Calculated properties

compound; space group; case; functional; remark; migration barrier for diffusion along [010] (without zero-point energy) [eV]; migration barrier for diffusion along [010] (with zero-point energy from r2SCAN) [eV]
Ni2Si; Pnma; O migration by the interstitial mechanism; PBEsol on rescaled r²SCAN geometries; not checked against measurements; 0.98; 0.98